DFT results

Task: estimate the r²SCAN+rVV10 result for Al2AuPd [P4/mmm, No. 123].
Answer: DOS near EF (about ±0.4 eV) 0.225 states/eV per atom